the reaction Ir(MeCp)(cod)* → Ir(cyclo[C(CH2)CHCHCHCH])(cod)* + H* on Ir(111) precovered with 7.4 O per nm², 1.61 nm² cell, cod: 1,5-cyclooctadiene; harmonic transition-state theory on rev-vdW-DF2 (remark: this method missed its lab check on clean surfaces' barriers; includes a transfer of charge that depends on the cell, and is probably overstated; may be too fast, as any rise to the separated fragments isn't counted); log10 of the forward rate constant in s⁻¹ (200 °C) 2.2; log10 of the forward rate constant in s⁻¹ (300 °C) 3.9; log10 of the forward rate constant in s⁻¹ (400 °C) 5.0
reaction Rh(EtCp)(chd)* → Rh(EtCp)* + chd* on Rh(211), chd: 1,3-cyclohexadiene; harmonic transition-state theory on rev-vdW-DF2 (remark: this method missed its lab check on barriers; an adsorbate's ring lies on the surface, and has nearly left its metal; DFT didn't follow the whole path); log10 of the forward rate constant in s⁻¹ (200 °C) 12.4; log10 of the forward rate constant in s⁻¹ (300 °C) 12.6; log10 of the forward rate constant in s⁻¹ (400 °C) 12.8; log10 of the backward rate constant in s⁻¹ (300 °C, per site at unit coverages) -2.5
the reaction (CH3)3CNH2* → (CH3)3CNH* + H* on Mo(110) precovered with 2.7 CH2CHCH2 per nm², 1.12 nm² cell; harmonic transition-state theory on RPBE//rev-vdW-DF2 (remark: the barrier may be too high, as the path starts above the reactants' lowest state; may be too fast, as any rise to the separated fragments isn't counted; the reactant is unbound in this method, so this means little); log10 of the forward rate constant in s⁻¹ (200 °C) 4.5; log10 of the forward rate constant in s⁻¹ (300 °C) 6.0; log10 of the forward rate constant in s⁻¹ (400 °C) 7.0
reaction Pt(CH2CHCH2)2* → Pt(CH2CHCH2)(CH2CHCH)* + H* on Si-terminated PtSi(011) (axes b < a < c) precovered with 3.8 CH2CHCH2 per nm², A = 1.58 nm²; harmonic transition-state theory on RPBE//rev-vdW-DF2 (remark: the layer rearranges into a higher form than its reference, and a lower one may exist; may be too fast, as any rise to the separated fragments isn't counted); log10 of the forward rate constant in s⁻¹ (200 °C) -4.6; log10 of the forward rate constant in s⁻¹ (300 °C) -1.5; log10 of the forward rate constant in s⁻¹ (400 °C) 0.7
the reaction Pt(C2H5)F5* + H* → PtF5* + C2H6* on Pt(111); harmonic transition-state theory on rev-vdW-DF2 (remark: this method missed its lab check on barriers; only an estimate, as no saddle converged); log10 of the forward rate constant in s⁻¹ (200 °C, per site at unit coverages) -5.0; log10 of the forward rate constant in s⁻¹ (300 °C, per site at unit coverages) -1.7; log10 of the forward rate constant in s⁻¹ (400 °C, per site at unit coverages) 0.6; log10 of the backward rate constant in s⁻¹ (300 °C, per site at unit coverages) 0.4
the reaction CH3OH* → CH2OH* + H* on Ru(0001) precovered with 5.9 O per nm², 1.02 nm² cell; harmonic transition-state theory on r2SCAN+rVV10//rev-vdW-DF2 (remark: the same calculation in rev-vdW-DF2 missed its lab check on clean surfaces' barriers; the barrier may be too high, as the path starts above the reactants' lowest state); log10 of the forward rate constant in s⁻¹ (200 °C) 2.1; log10 of the forward rate constant in s⁻¹ (300 °C) 3.9; log10 of the forward rate constant in s⁻¹ (400 °C) 5.1; log10 of the backward rate constant in s⁻¹ (300 °C, per site at unit coverages) 8.2
dissociation of adsorbed Al(CH3CH(CH2)CH3)2(EtCp) into Al(CH3CH(CH2)CH3)(EtCp) and CH3CH(CH2)CH3, both adsorbed, on Al-terminated RuAl(100); harmonic transition-state theory on r2SCAN+rVV10//rev-vdW-DF2 (remark: the same calculation in rev-vdW-DF2 missed its lab check on barriers; an adsorbate's ring lies on the surface, and has nearly left its metal); log10 of the forward rate constant in s⁻¹ (200 °C) 7.0; log10 of the forward rate constant in s⁻¹ (300 °C) 7.8; log10 of the forward rate constant in s⁻¹ (400 °C) 8.3
the reaction NiCp(NO)* → Ni(NO)* + (Cp)* on Al-terminated NiAl(100); harmonic transition-state theory on r2SCAN+rVV10//rev-vdW-DF2 (remark: the same calculation in rev-vdW-DF2 missed its lab check on barriers; an adsorbate's ring lies on the surface, and has nearly left its metal; it probably has a faster way to split; no saddle, and the path may rise further); log10 of the forward rate constant in s⁻¹ (200 °C) 8.2; log10 of the forward rate constant in s⁻¹ (300 °C) 9.0; log10 of the forward rate constant in s⁻¹ (400 °C) 9.6
surface reaction SiF2CH3* → CH3* + SiF2* on tetragonal MoSi2(110) (Mo/Si termination); harmonic transition-state theory on r2SCAN+rVV10//rev-vdW-DF2 (remark: the same calculation in rev-vdW-DF2 missed its lab check on barriers); log10 of the forward rate constant in s⁻¹ (200 °C) 2.2; log10 of the forward rate constant in s⁻¹ (300 °C) 3.9; log10 of the forward rate constant in s⁻¹ (400 °C) 5.2; log10 of the backward rate constant in s⁻¹ (300 °C, per site at unit coverages) 8.9
reaction Hf(MeCp)(NH3)* → Hf(MeCp)(NH2)* + H* on Hf/N-terminated HfN(100); harmonic transition-state theory on optB88-vdW//rev-vdW-DF2 (remark: the same calculation in rev-vdW-DF2 missed its lab check on barriers; the barrier may be too low, as DFT didn't follow the whole path); log10 of the forward rate constant in s⁻¹ (200 °C) 10.8; log10 of the forward rate constant in s⁻¹ (300 °C) 11.0; log10 of the forward rate constant in s⁻¹ (400 °C) 11.2; log10 of the backward rate constant in s⁻¹ (300 °C, per site at unit coverages) -7.6
reaction AlCpI2* → AlI2* + (Cp)* on Al/Cu-terminated θ-CuAl2(101); harmonic transition-state theory on RPBE//rev-vdW-DF2; log10 of the forward rate constant in s⁻¹ (200 °C) 7.6; log10 of the forward rate constant in s⁻¹ (300 °C) 8.4; log10 of the forward rate constant in s⁻¹ (400 °C) 9.0; log10 of the backward rate constant in s⁻¹ (300 °C, per site at unit coverages) 10.0; log10 of the reaction probability per collision from the gas (300 °C) -4.1
the reaction cyclo[C(CH2)CHCCHCH]* → cyclo[C(CH2)CCCHCH]* + H* on Al-terminated D023-ZrAl3(110); harmonic transition-state theory on optB88-vdW//rev-vdW-DF2 (remark: the same calculation in rev-vdW-DF2 missed its lab check on barriers); log10 of the forward rate constant in s⁻¹ (200 °C) 5.5; log10 of the forward rate constant in s⁻¹ (300 °C) 6.8; log10 of the forward rate constant in s⁻¹ (400 °C) 7.8; log10 of the backward rate constant in s⁻¹ (300 °C, per site at unit coverages) 4.5
surface reaction CHCN_ads → CH_ads + CN_ads at the Co/Si-terminated (110) surface of CoSi2; harmonic transition-state theory on r2SCAN+rVV10//rev-vdW-DF2 (remark: the same calculation in rev-vdW-DF2 missed its lab check on barriers; the barrier may be too low, as DFT didn't follow the whole path); log10 of the forward rate constant in s⁻¹ (200 °C) -1.1; log10 of the forward rate constant in s⁻¹ (300 °C) 1.3; log10 of the forward rate constant in s⁻¹ (400 °C) 3.1; log10 of the backward rate constant in s⁻¹ (300 °C, per site at unit coverages) 2.3
reaction Ti(CH3CH(CH3)O)* + H* → Ti* + CH3CH(CH3)OH* on Si/Ti-terminated Ti5Si3(0001); harmonic transition-state theory on optB88-vdW//rev-vdW-DF2 (remark: the same calculation in rev-vdW-DF2 missed its lab check on barriers; the program warned about an electronic state; the saddle is only one stage's, and another may be higher; DFT didn't follow the whole path); log10 of the forward rate constant in s⁻¹ (200 °C, per site at unit coverages) -14.1; log10 of the forward rate constant in s⁻¹ (300 °C, per site at unit coverages) -9.0; log10 of the forward rate constant in s⁻¹ (400 °C, per site at unit coverages) -5.6; log10 of the backward rate constant in s⁻¹ (300 °C, per site at unit coverages) 13.1
SiBrCl3* → SiBrCl2* + Cl* on Si-terminated HfSi(210) (b < c < a); harmonic transition-state theory on rev-vdW-DF2 (remark: this method missed its lab check on barriers); log10 of the forward rate constant in s⁻¹ (200 °C) 8.9; log10 of the forward rate constant in s⁻¹ (300 °C) 9.5; log10 of the forward rate constant in s⁻¹ (400 °C) 10.0; log10 of the backward rate constant in s⁻¹ (300 °C, per site at unit coverages) -11.0; log10 of the reaction probability per collision from the gas (300 °C) -0.9